Formula & Space group & Method & Result \\
\hline
hexagonal Sc$_3$Ru$_2$PdSn$_3$ & P$\bar{6}$2m, #189 & r²SCAN & zz component of the Sc electric-field-gradient tensor in its principal axis system 2.55 ×10²¹ V/m²; quadrupole asymmetry parameter for scandium 0.12; Sc quadrupolar coupling constant C$_Q$ (absolute value) 13.6 MHz; highest pure quadrupole resonance frequency of scandium 2.90 MHz; zz component of the Ru electric-field-gradient tensor in its principal axis system 10.7 ×10²¹ V/m²; quadrupole asymmetry parameter for ruthenium 0.00 \\
monoclinic Rb$_2$KInF$_6$ & - & r²SCAN & stiffness matrix element C$_{11}$ 50.8 GPa; stiffness matrix element C$_{12}$ 34.7 GPa; stiffness matrix element C$_{13}$ 27.6 GPa; stiffness matrix element C$_{22}$ 51.0 GPa; stiffness matrix element C$_{23}$ 22.6 GPa; stiffness matrix element C$_{33}$ 65.2 GPa \\